Calculated properties

- Al3RuC3 (R-3m), random alloy: r2SCAN mixing enthalpy ΔH_mix 181.3 meV atom⁻¹, ΔH_mix/[x(1 − x)] 1.692 eV per shared site, ρ_calc 4.45 g/cm3, excess volume relative to Vegard's law 1.3 %
- Ba0.257Pb0.743Te (Fm-3m, no. 225), randomly mixed alloy: r2SCAN+rVV10 mixing enthalpy ΔH_mix 23.6 meV atom⁻¹, ΔH_mix/[x(1 − x)] 0.247 eV per shared site, ρ_calc 7.21 g/cm3, excess volume relative to Vegard's law 0.3 %
- Dy0.125Al1.875O3 (R-3c, no. 167), randomly mixed alloy: r2SCAN mixing enthalpy ΔH_mix 48.7 meV atom⁻¹, ΔH_mix/[x(1 − x)] 2.076 eV per shared site, ρ_calc 4.48 g/cm3, excess volume relative to Vegard's law 0.0 %
- Rh0.5Co1.5MnAl (Fm-3m, no. 225), randomly mixed alloy: r2SCAN mixing enthalpy ΔH_mix 16.2 meV atom⁻¹, ΔH_mix/[x(1 − x)] 0.173 eV per shared site, total spin moment per atom 1.06 Bohr magnetons per atom, ρ_calc 7.68 g/cm3, excess volume relative to Vegard's law 0.9 %
- MoWB (I4/mcm, no. 140), randomly mixed alloy: r2SCAN (remark: The cell didn't keep the structure that is given, since the atoms of one kind of site moved 0.17 Å together, so its values are those of a distorted form) mixing enthalpy ΔH_mix -8.5 meV atom⁻¹, ΔH_mix/[x(1 − x)] -0.051 eV per shared site, ρ_calc 13.17 g/cm3, excess volume relative to Vegard's law 0.1 %
- Pd0.125Ge0.875S (Pnma, no. 62), randomly mixed alloy: r2SCAN+rVV10 (remark: The cell didn't keep the structure that is given, since its atoms moved up to 1.1 Å from their sites, so its values are those of a distorted form) mixing enthalpy ΔH_mix 37.1 meV atom⁻¹, ΔH_mix/[x(1 − x)] 0.679 eV per shared site, total spin moment per atom 0.00 Bohr magnetons per atom, ρ_calc 4.37 g/cm3, excess volume relative to Vegard's law 1.6 %
- CaAl1.25Lu0.75O4 (Pnma, no. 62), randomly mixed alloy: r2SCAN mixing enthalpy ΔH_mix 79.0 meV atom⁻¹, ΔH_mix/[x(1 − x)] 1.180 eV per shared site, ρ_calc 5.89 g/cm3, excess volume relative to Vegard's law 1.1 %
- Cu2CdSiSe0.417S3.583 (Pmn2_1, no. 31), randomly mixed alloy: r2SCAN mixing enthalpy ΔH_mix 2.5 meV atom⁻¹, ΔH_mix/[x(1 − x)] 0.053 eV per shared site, ρ_calc 4.44 g/cm3, excess volume relative to Vegard's law 0.0 %
- Sn0.125Zr0.875O2 (P2_1/c, no. 14), randomly mixed alloy: r2SCAN mixing enthalpy ΔH_mix 19.2 meV atom⁻¹, ΔH_mix/[x(1 − x)] 0.527 eV per shared site, ρ_calc 5.93 g/cm3, excess volume relative to Vegard's law 0.0 %
- Rh0.75Fe0.25Ga3 (P4_2/mnm, no. 136), randomly mixed alloy: r2SCAN mixing enthalpy ΔH_mix -6.4 meV atom⁻¹, ΔH_mix/[x(1 − x)] -0.136 eV per shared site, total spin moment per atom 0.06 Bohr magnetons per atom, ρ_calc 7.38 g/cm3, excess volume relative to Vegard's law 0.4 %
- Cu0.125Ag0.875GaSe2 (I-42d), random alloy: r2SCAN mixing enthalpy ΔH_mix 4.7 meV atom⁻¹, ΔH_mix/[x(1 − x)] 0.171 eV per shared site, ρ_calc 5.60 g/cm3, excess volume relative to Vegard's law -0.1 %
- ZrHfSi (I4/mcm, no. 140), randomly mixed alloy: r2SCAN mixing enthalpy ΔH_mix 3.2 meV atom⁻¹, ΔH_mix/[x(1 − x)] 0.019 eV per shared site, ρ_calc 8.69 g/cm3, excess volume relative to Vegard's law 0.0 %